Within PBEsol, Mg$_5$Zn$_2$O$_7$ (C2/m, No. 12) ((100) plane strained biaxially by +3%, remaining dimensions unchanged) (remark: doubtful) is found to have a hole effective mass (harmonic mean over directions) of 1.432 m_0.

Within PBEsol, CsLiSnN$_2$ (P-4m2, No. 115) is found to have a conduction-band effective mass of 0.21 m_0.

ordered WS$_{0.5}$Se$_{1.5}$ (P3m1, No. 156) was studied in rSCAN, where its calculated lowest direct bandgap equals 1.408 eV.

NaNbO$_3$ (R3m, No. 160) was studied in PBE (remark: doubtful), where its hole effective mass (harmonic mean over directions) equals 1.710 m_0.